First-principles data

Compound & Case & Method & Remark & Net s spin on the atom (in its PAW sphere) [electrons] & Net p spin on the atom (in its PAW sphere) [electrons] \\
\hline
glassy InGaZnO4 & O atom (neighbours Ga at 1.81 Å (which has 3 O), Zn at 1.95 Å (4 O), In at 2.05 Å (5 O); 3.09 Å from the defect) at an O vacancy (charge +1; the missing O was bonded to 1 In, 2 Ga and 1 Zn; nearest metals Ga at 1.8 Å, Zn at 2.1 Å, In at 2.3 Å, Ga at 2.3 Å and Ga at 3.4 Å) & r²SCAN & a learned potential made the glass; it may ionize in a larger cell; this form is never the stable one in HSE06 & 0.006 & 0.039 \\